First-principles data

At the PBE0@PBE level, a sheet of BiSbSe3 (remark: doubtful) shows an IP of 6.41 eV.

At the SCAN level, a sheet of Ge2PBr (+2.4% uniaxial strain along the shortest lattice vector) shows an IP of 5.75 eV.

According to PBE0@PBE, a sheet of indium(II) selenide (InSe) has an IP of 6.76 eV.

At the PW91 level, a sheet of Sb3In2GaSe6Te3 (remark: doubtful) shows an IP of 4.85 eV.

According to hybrid DFT (HSE06), a sheet of TaRhS4 has an IP of 6.34 eV.

According to r²SCAN+D3(BJ), a sheet of aluminum triiodide (AlI3) (in-plane strain: +3%, biaxial) has an IP of 6.69 eV.

At the HSE03 level, a sheet of Sb6STe8 (in-plane strain: +2.4%, biaxial) shows an IP of 5.26 eV.

According to HSE06@PBE, a sheet of GeBi2Te4 (in-plane strain: +1.6%, biaxial) (remark: doubtful) has an IP of 5.53 eV.

According to DFT (LDA), a sheet of SnPtS2Se2 (uniaxially strained in-plane by +2%, normal to a shortest lattice vector) (remark: doubtful) has an IP of 5.62 eV.

At the DFT (PBEsol) level, a sheet of WMoS4 (same cell size and shape as WMoSe4) shows an IP of 5.64 eV.

According to hybrid DFT (HSE06), a sheet of germanium(II) telluride (GeTe) has an IP of 4.43 eV.

At the DFT (PBEsol) level, a sheet of PbO shows an IP of 4.69 eV.